Calculated properties

[r²SCAN+SOC] HfMoN₄Zr₂ (space group #156): DOS within ~0.4 eV of E_F = 0.503 states/eV per atom
[r2SCAN] Ca₂I₆Mn, neutral Mn monovacancy (V_Mn) in a sheet, simulation box of 36 atoms: electron work function = 6.59 eV
[r2SCAN] Sc₅SnTe₅(010) slab (space group #12), 8.7-Å-thick slab: calculated band gap = 0.00 eV
[PBEsol] SiSn₃Ti₆Zr (space group #160): heat of formation = -0.54 eV atom⁻¹
[r2SCAN] BaNa₂Se₄Si (space group #121), neutral Na monovacancy (V_Na), 32-atom supercell, referenced to the pure elements: E_form = 3.11 eV
[r²SCAN+rVV10+SOC] AlCo₂Zr₂ (space group #71), neutral Zr monovacancy (V_Zr), 30-atom supercell, referenced to the pure elements (remark: doubtful: it includes the strain energy of another functional's geometry): E_form = 3.66 eV
[r2SCAN] CuAsSe2 (space group Pna21), (100) surface, 7.6 Å film: average nearest-neighbor distance = 2.327 Å, film thickness measured between the outermost atomic centers = 5.672 Å, shortest interatomic contact = 2.279 Å
[r2SCAN] Al₂As₃Ga₄N₃ (space group #146): ρ = 5.078 g/cm3, average nearest-neighbor distance = 2.090 Å, lattice parameter a = 6.151 Å, unit-cell parameter c = 17.95 Å, average distance between As and its 4 nearest neighbours = 2.359 Å